- TiWMn4 in F-43m: r2SCAN meta-GGA mean atomic volume 12.2 Å³ per atom
- C2H7ClN4O5 in P21/c, at 2 GPa: r²SCAN+D3(BJ) mean atomic volume 8.5 Å³ per atom
- orthorhombic AlGa2BiN4 in Fmm2: HSE06 hybrid DFT mean atomic volume 13.0 Å³ per atom
- monoclinic Ag2Ba3P4 in C2/m: PET-MAD-S 1.6 (machine-learned potential) mean atomic volume 25.5 Å³ per atom
- monoclinic In2Ga3N4Sb in Cm: MACE-MPA-0 (machine-learned potential) mean atomic volume 16.0 Å³ per atom
- hexagonal W3Se2Te4 in P-6m2, +2% (0001) biaxial strain: rev-vdW-DF2 mean atomic volume 25.4 Å³ per atom
- rhombohedral CaSrS2O8 in R-3, -1.6% [0001] uniaxial strain: HSE06 hybrid DFT mean atomic volume 13.0 Å³ per atom
- hexagonal In2N in P6_3mc: DFT (PBEsol) mean atomic volume 17.0 Å³ per atom